DFT results

compound, space group, method, shear modulus [GPa], Young's modulus [GPa]
La₄FeCo₃Si₄, P4̄2m, DFT-r2SCAN, 35, 85
Ca₃MgSnTe₅, R3m, r2SCAN+rVV10, 26, 66
Ru4ZnSi3, Im-3m, DFT-r2SCAN, 131, 338
SmCo₂P₂, Pnma, DFT-r2SCAN, 73, 190
Ga₂GeO₅, P2/m, DFT-r2SCAN, 59, 152
Y2C, R-3m, DFT-PBEsol, 32, 83
ScMgIr₂, Fm3̄m, DFT-r2SCAN, 81, 210
NaNi₂AlO₆, P1, r2SCAN+U+rVV10, 45, 111
Ba3IrO6, P21/c, DFT-r2SCAN, 24, 68
Sr₅Ag₂Bi₅, C2/m, r2SCAN+rVV10, 20, 51
tetragonal SiS₂, -, r2SCAN+rVV10, 23, 56
tetragonal zircon BiVO₄, -, r2SCAN+U, 38, 103